Simulation summary

compound & system & theory & remark & initial-state chemical shift of the O 1s binding energy from its mean in the defect-free film [eV] & initial-state contribution to the O 1s binding energy shift, referenced to the same atom with no defect present [eV] \\
\hline
amorphous In-Ga-Zn-O (In:Ga:Zn = 3:1:2) & O atom (bonded to 2 In and 2 Zn; to 3 In and 1 Zn without the defect; 2.64 Å from the defect) at an O vacancy holding one H (charge +1; as H on metal; the missing O was bonded to 3 In and 1 Zn; nearest metals Zn at 1.7 Å, In at 2.2 Å, In at 2.5 Å, In at 2.6 Å and In at 3.4 Å) & r²SCAN & not checked against measurements; a learned potential made the glass; includes a lasting rearrangement of the glass; without the cell's charged background, about 0.2 eV higher per unit of positive charge; with the core hole its sign may differ & -0.40 & 0.16 \\
low-density amorphous InGaZnO4 (5.53 g/cm³) & O atom (bonded to 2 In and 1 Ga; 1.93 Å from the defect) at an O vacancy (charge 0; the missing O was bonded to 2 In and 1 Ga; nearest metals Ga at 1.2 Å, In at 1.8 Å, In at 2.6 Å, Ga at 3.3 Å and Zn at 3.6 Å) & r²SCAN & not checked against measurements; a learned potential made the glass; with the core hole its sign may differ & 0.05 & 0.07 \\
amorphous In-Ga-Zn-O (In:Ga:Zn = 1:2:1) & O atom (bonded to 3 In and 1 Ga; to 2 In and 1 Ga without the defect; 2.74 Å from the defect) at an O vacancy holding one H (charge -1; as H on metal; the missing O was bonded to 2 In and 1 Ga; nearest metals Ga at 1.6 Å, In at 1.9 Å, In at 2.3 Å, In at 3.2 Å and Zn at 3.3 Å) & r²SCAN & not checked against measurements; a learned potential made the glass; metals trap two of the electrons, and in HSE06 such forms are almost never as stable as charge +1; without the cell's charged background, about 0.2 eV higher per unit of positive charge; with the core hole its sign may differ & 0.35 & -0.05 \\
amorphous In-Ga-Zn-O (In:Ga:Zn = 2:1:1) & O atom (bonded to 3 In and 1 Zn; to 2 In and 1 Zn without the defect; 3.45 Å from the defect) at an O vacancy (charge 0; the missing O was bonded to 1 Ga and 2 Zn; nearest metals Ga at 1.6 Å, Zn at 1.6 Å, Zn at 2.8 Å, Zn at 3.0 Å and Zn at 3.3 Å) & r²SCAN & not checked against measurements; a learned potential made the glass; with the core hole its sign may differ & 0.13 & 0.00 \\
amorphous In-Ga-Zn-O (In:Ga:Zn = 1:3:2) & O atom (bonded to 1 In, 1 Ga and 1 Zn; 3.25 Å from the defect) at interstitial H (charge -1; as H on metal; nearest metals Ga at 1.6 Å, Zn at 2.0 Å, Ga at 2.6 Å, Ga at 2.9 Å and Ga at 3.0 Å) & r²SCAN & not checked against measurements; a learned potential made the glass; usually not the lowest form at this charge; without the cell's charged background, about 0.2 eV higher per unit of positive charge; with the core hole its sign may differ & -0.24 & -0.13 \\
amorphous In-Ga-Zn-O (In:Ga:Zn = 1:3:6) & O atom (bonded to 1 In, 1 Ga and 2 Zn; 2.91 Å from the defect) at an O vacancy holding one H (charge +1; as H on metal; the missing O was bonded to 1 Ga and 2 Zn; nearest metals Ga at 1.8 Å, Zn at 1.9 Å, Zn at 2.3 Å, Zn at 2.6 Å and Ga at 3.3 Å) & r²SCAN & not checked against measurements; a learned potential made the glass; without the cell's charged background, about 0.2 eV higher per unit of positive charge; with the core hole its sign may differ & 0.81 & 0.25 \\
amorphous indium-gallium oxide (2:1 In:Ga) & O atom (bonded to 1 In and 2 Ga; 2.54 Å from the defect) at interstitial H (charge -1; as H on metal; nearest metals In at 1.9 Å, Ga at 2.4 Å, In at 2.6 Å, Ga at 2.9 Å and In at 3.0 Å) & r²SCAN & not checked against measurements; a learned potential made the glass; usually not the lowest form at this charge; without the cell's charged background, about 0.2 eV higher per unit of positive charge; with the core hole its sign may differ & -0.28 & -0.11 \\
amorphous In-Ga-Zn-O (In:Ga:Zn = 3:1:1) & O atom (bonded to 3 In and 1 Zn; 2.81 Å from the defect) at an O vacancy (charge +2; the missing O was bonded to 4 In; nearest metals In at 2.3 Å, In at 2.4 Å, In at 2.5 Å, In at 2.6 Å and In at 3.6 Å) & r²SCAN & not checked against measurements; a learned potential made the glass; without the cell's charged background, about 0.2 eV higher per unit of positive charge; with the core hole its sign may differ & 1.04 & 0.67 \\
amorphous gallium-zinc oxide (1:1 Ga:Zn) & O atom (bonded to 2 Ga and 2 Zn; 2.54 Å from the defect) at interstitial H (charge -1; as H on metal; nearest metals Zn at 1.7 Å, Zn at 1.9 Å, Ga at 2.4 Å, Ga at 3.2 Å and Zn at 3.3 Å) & r²SCAN & not checked against measurements; a learned potential made the glass; usually not the lowest form at this charge; without the cell's charged background, about 0.2 eV higher per unit of positive charge; with the core hole its sign may differ & 0.03 & -0.26 \\
amorphous In-Ga-Zn-O (In:Ga:Zn = 5:1:6) & O atom (neighbours Zn at 1.91 Å (which has 4 O), In at 2.15 Å (5 O), In at 2.35 Å (6 O), In at 2.43 Å (6 O); 2.79 Å from the defect) at an O vacancy (charge +2; the missing O was bonded to 2 In and 2 Zn; nearest metals Zn at 1.9 Å, In at 2.2 Å, In at 2.3 Å, Zn at 2.6 Å and Ga at 3.2 Å) & r²SCAN & not checked against measurements; a learned potential made the glass; without the cell's charged background, about 0.2 eV higher per unit of positive charge; with the core hole its sign may differ & -0.13 & 0.30 \\
amorphous indium-gallium oxide (1:2 In:Ga) & O atom (bonded to 1 In and 2 Ga; 3.18 Å from the defect) at an O vacancy (charge +2; the missing O was bonded to 4 Ga; nearest metals Ga at 2.1 Å, Ga at 2.1 Å, Ga at 2.1 Å, Ga at 2.2 Å and Ga at 3.3 Å) & r²SCAN & not checked against measurements; a learned potential made the glass; without the cell's charged background, about 0.2 eV higher per unit of positive charge; with the core hole its sign may differ & -0.32 & -0.11 \\
amorphous indium-gallium oxide (1:5 In:Ga) & O atom (bonded to 3 Ga; 2.75 Å from the defect) (the lower in shift of 2 such) at an O vacancy holding one H (charge -1; as H on metal; the missing O was bonded to 3 Ga; nearest metals Ga at 1.6 Å, In at 1.8 Å, Ga at 2.1 Å, Ga at 3.1 Å and Ga at 3.4 Å) & r²SCAN & not checked against measurements; a learned potential made the glass; metals trap two of the electrons, and in HSE06 such forms are almost never as stable as charge +1; without the cell's charged background, about 0.2 eV higher per unit of positive charge; with the core hole its sign may differ & -0.21 & -0.32 \\
amorphous indium-gallium oxide (3:1 In:Ga) & O atom (bonded to 3 In and 1 Ga; 2.82 Å from the defect) at interstitial H (charge -1; as a hydroxyl; nearest metals In at 2.5 Å, In at 2.5 Å, In at 2.8 Å, In at 3.0 Å and In at 3.1 Å) & r²SCAN & not checked against measurements; a learned potential made the glass; it may ionize in a larger cell; metals trap two of the electrons, and in HSE06 such forms are almost never as stable as charge +1; includes a lasting rearrangement of the glass; without the cell's charged background, about 0.2 eV higher per unit of positive charge; with the core hole its sign may differ & 0.46 & -0.14 \\
amorphous In-Ga-Zn-O (In:Ga:Zn = 4:1:1) & O atom (bonded to 4 In; 3.33 Å from the defect) at an O vacancy (charge 0; the missing O was bonded to 2 In and 1 Ga; nearest metals In at 1.6 Å, In at 1.8 Å, Ga at 2.8 Å, In at 3.2 Å and In at 3.9 Å) & r²SCAN & not checked against measurements; a learned potential made the glass; includes a lasting rearrangement of the glass; with the core hole its sign may differ & -0.37 & -0.10 \\
amorphous In-Ga-Zn oxide (In:Ga:Zn = 1:4:1) & O atom (bonded to 1 In and 2 Ga; 2.66 Å from the defect) at interstitial H (charge -1; as a hydroxyl; nearest metals Ga at 2.4 Å, In at 2.4 Å, Ga at 2.6 Å, Ga at 2.7 Å and Ga at 3.3 Å) & r²SCAN & not checked against measurements; a learned potential made the glass; metals trap two of the electrons, and in HSE06 such forms are almost never as stable as charge +1; includes a lasting rearrangement of the glass; without the cell's charged background, about 0.2 eV higher per unit of positive charge; with the core hole its sign may differ & 0.14 & 0.34 \\
amorphous Ga2O3 & O atom (bonded to 3 Ga; 3.70 Å from the defect) at interstitial H (charge -1; as a hydroxyl; nearest metals Ga at 2.6 Å, Ga at 2.6 Å, Ga at 2.8 Å, Ga at 2.9 Å and Ga at 3.1 Å) & r²SCAN & not checked against measurements; a learned potential made the glass; metals trap two of the electrons, and in HSE06 such forms are almost never as stable as charge +1; includes a lasting rearrangement of the glass; without the cell's charged background, about 0.2 eV higher per unit of positive charge; with the core hole its sign may differ & -0.25 & 0.12 \\
amorphous indium-gallium oxide (1:1 In:Ga) & O atom (bonded to 2 In and 1 Ga; to 2 In and 2 Ga without the defect; 2.52 Å from the defect) at an O vacancy holding one H (charge -1; as H on metal; the missing O was bonded to 2 In and 1 Ga; nearest metals Ga at 1.7 Å, In at 2.3 Å, In at 2.4 Å, Ga at 3.1 Å and In at 3.2 Å) & r²SCAN & not checked against measurements; a learned potential made the glass; metals trap two of the electrons, and in HSE06 such forms are almost never as stable as charge +1; without the cell's charged background, about 0.2 eV higher per unit of positive charge; with the core hole its sign may differ & -0.39 & -0.21 \\
amorphous In-Ga-Zn-O (In:Ga:Zn = 1:1:4) & O atom (bonded to 1 In and 3 Zn; 3.59 Å from the defect) at an O vacancy (charge +2; the missing O was bonded to 1 In and 3 Zn; nearest metals In at 2.0 Å, Zn at 2.4 Å, Zn at 2.4 Å, Zn at 2.5 Å and Zn at 3.1 Å) & r²SCAN & not checked against measurements; a learned potential made the glass; without the cell's charged background, about 0.2 eV higher per unit of positive charge; with the core hole its sign may differ & -0.29 & 0.11 \\